Computed values

Q: What does r2SCAN-D4//ωB97X-D3(BJ) give for the gas-phase ion-pair formation e⁻ + MoF4(OH) → MoF4⁺ + OH⁻ + e⁻ (remark: not checked against measurements)?
A: The Eth (thermochemical, 0 K) is 11.17 eV.

Q: What does rev-vdW-DF2 with spin-orbit coupling give for a 180°-twisted SnSe2 bilayer with AbC AcB stacking (8 GPa pressure applied perpendicular to the layers, first letter is the lowest site, anion sites in capitals) (remark: not checked against measurements)?
A: The VBM relative to the vacuum level above (at 0.39 of the way from Γ to K) is -5.714 eV, the share of the VBM partial charge density in layer 1 from the bottom is 51 %, the share of the VBM partial charge density in layer 2 from the bottom is 49 %, the energy of the conduction band bottom at M with the top-side vacuum level set to zero is -5.410 eV, the layer 1 contribution to the CBM (layers counted from the bottom) is 32 % and the layer 2 contribution to the CBM (layers counted from the bottom) is 68 %.

Task: estimate the r2SCAN result for a pair made of H in an interstitial position and the O vacancy in ordered Hf0.5Zr0.5O2 in Pc (polar orthorhombic phase, Hf and Zr in alternate (001) planes, charge +1, on the O site with 2 Hf at 2.04 to 2.14 Å and 1 Zr at 2.17 Å, atom: O with 2 Hf at 2.10 to 2.31 Å and 2 Zr at 2.17 to 2.23 Å, 2.4 Å from the defect) (remark: the H fills the vacancy).
Answer: ground-state Bader charge of O -1.35 e and Δq_Bader(O) relative to the pristine bulk -0.01 e

Q: What does RPBE at r2SCAN's lattice give for a pair made of Ta replacing Hf and C replacing O in monoclinic HfO2 in P21/c (net charge +3, oxygen site of coordination number 3, defect symmetry C1) (remark: the structure may be metastable in r2SCAN)?
A: The mean C–O distance (defect C to 2 O neighbours) is 1.525 Å.

Task: estimate the transition-state theory on optB88-vdW//r2SCAN+rVV10 (no better than guessing on published processes) result for the initial uptake of dichlorobis(cyclopentadienyl)hafnium with no inhibitor on bare Cu(111) versus amorphous SiO2 with 4.1 OH per nm² (precursor at 10 Pa) (remark: r2SCAN+rVV10 missed its lab check on sticking probabilities; first steps on ideal surfaces, not a film's selectivity; one patch of a glass that a learned potential made; the limits are for a further step that takes 1 s or no time; the reference surface relaxed to a lower form; the slab has a lower form; this approach missed its lab check on selectivity; uptake on Cu(111) may be too high; uptake on SiO2 may be too low).
Answer: lower bound on the base-10 logarithm of the uptake rate on Cu(111) relative to SiO2 at 150 °C -9.2, lower bound on the base-10 logarithm of the uptake rate on Cu(111) relative to SiO2 at 250 °C -8.5, lower bound on the base-10 logarithm of the uptake rate on Cu(111) relative to SiO2 at 350 °C -7.0, upper limit of the log10 uptake-rate ratio Cu(111)/SiO2 at 150 °C -0.9, upper limit of the log10 uptake-rate ratio Cu(111)/SiO2 at 250 °C -0.4 and upper limit of the log10 uptake-rate ratio Cu(111)/SiO2 at 350 °C 0.0

Task: estimate the optB88-vdW//rev-vdW-DF2 result for breakdown of HCOOH* into HCO* and OH* on an Mo(110) surface carrying a preadsorbed Br layer of 5.3 atoms per nm² (in-plane cell area 1.12 nm²) (remark: not checked against measurements; the layer rearranges into a higher form than its reference, and a lower one may exist).
Answer: reaction energy with each species adsorbed separately -1.38 eV

Task: estimate the CCSD(T)//ωB97X-D3(BJ) result for the gas-phase dissociation SiH2Br2 → SiH2Br + Br (remark: not checked against measurements).
Answer: bond dissociation energy at 0 K 3.90 eV

Q: What does r2SCAN give for an O atom (neighbours Ga at 1.92 Å (which has 5 O), Zn at 1.97 Å (3 O), In at 2.30 Å (5 O), In at 2.37 Å (6 O); 3.67 Å from the defect) at an O vacancy (charge +2; the missing O was bonded to 1 In, 1 Ga and 1 Zn; nearest metals Zn at 2.3 Å, Zn at 2.8 Å, Ga at 3.0 Å, Ga at 3.0 Å and In at 3.2 Å) in InGaZnO4 (amorphous, quench rate = 3 K/ps) (remark: not checked against measurements; a learned potential made the glass; without the cell's charged background, about 0.2 eV higher per unit of positive charge; with the core hole its sign may differ)?
A: The initial-state oxygen 1s core-electron binding energy minus its mean value in the film without defects is 0.78 eV and the O 1s binding energy shift in the initial-state approximation, relative to the same atom without the defect is 0.75 eV.

Task: estimate the RPBE//rev-vdW-DF2 result for Ta(HBr)NBr2 on N-terminated ε-TaN(10-11) (remark: the same calculation in rev-vdW-DF2 missed its lab check; some starts fell apart, so it may be short-lived).
Answer: ΔE_form (ref. Ta(s), HBr(g), NH3(g), H2(g)) -4.05 eV

Task: estimate the CCSD(T)//ωB97X-D3(BJ) result for the electron-induced heterolytic cleavage NbO2Br → NbO2⁺ + Br⁻ in the gas phase (remark: not checked against measurements; some of this molecule's thresholds have a large triples correction).
Answer: Eth (thermochemical, 0 K) 8.57 eV

Task: estimate the r2SCAN+rVV10 result for the reaction Al* + 3 F* + DME(g) → Al vacancy + AlF3(DME)(g) (DME = 1,2-dimethoxyethane) at a top Al atom (originally bonded to 3 O and 3 F) on fluorinated α-Al2O3(0001), with 15.3 F per nm² (1.37 nm² cell) (remark: not checked against measurements).
Answer: energy of the overall reaction per atom removed 3.09 eV

Q: What does r2SCAN+rVV10 give for one Zr atom on free-standing graphene with a four-atom hole (one C and its three neighbours) (remark: not checked against measurements; leaving the opening costs more)?
A: The penetration barrier through the sheet from the landing site is 0.19 eV.